DFT results

1. half-Heusler ScPdSb: rev-vdW-DF2 Hill-averaged shear modulus GH 46.76 GPa, polycrystalline Young's modulus (Hill) 122.1 GPa, elastic stiffness c11 152.9 GPa, elastic stiffness c12 80.74 GPa, elastic stiffness c44 55.62 GPa
2. trigonal Au₂Cu (P3̄m1), (0001)-plane biaxial strain: +0.75%: EAM (force field) total energy per atom referenced to zero strain 1.238 meV per atom, avg. in-plane stress (+ = tension) 1.732 GPa
3. HfSnSe4 (P-4m2), at 1.5 GPa: DFT (PBE) V/N 25.1 A^3/atom
4. monoclinic TaMoC₂ (C2/m): DFT (PBEsol) ΔEf -0.31 eV atom⁻¹
5. tetragonal Sr₂HfTiO₆ (P4/mmm): PBEsol+U (remark: doubtful) electron band mass 0.70 m_e
6. Sc2LuAlO6 (R3): RPBE (remark: doubtful: it includes the strain energy of another functional's geometry) ΔEf -3.13 eV atom⁻¹
7. Heusler TiCo2Sn (Fm-3m): DFT (PBE) avg. Fermi velocity vF 3.305 10⁵ m/s, Hill-averaged shear modulus GH 77.80 GPa, polycrystalline Young's modulus (Hill) 201.8 GPa, elastic stiffness c11 239.8 GPa, elastic stiffness c12 128.4 GPa, elastic stiffness c44 97.33 GPa
8. CdZnSeTe (Pmm2), -1% biaxial strain in the (001) plane: HSE06@PBE calculated VBM–CBM gap 1.49 eV
9. B2SbAs (P-4m2): DFT-LDA incompressibility 118 GPa
10. cubic Laves phase YIr₂: LDA (VWN) calculated VBM–CBM gap 0.00 eV; vs measured: band gap 0 eV (a metal, no gap)
11. rock-salt TiN (Fm-3m): DFT (PBEsol) θD from elastic constants 949.6 K, elastic stiffness c11 557.9 GPa, elastic stiffness c12 227.9 GPa, elastic stiffness c13 122.1 GPa, elastic stiffness c33 650.9 GPa, elastic stiffness c44 172.4 GPa; vs measured: Debye temperature 636 K (rock-salt (B1)), C11 625 GPa (cubic), C12 165 GPa (cubic), C44 163 GPa (cubic)
12. monoclinic MgZnO₂ (Cm): DFT (PBE) ΔEf -2.05 eV atom⁻¹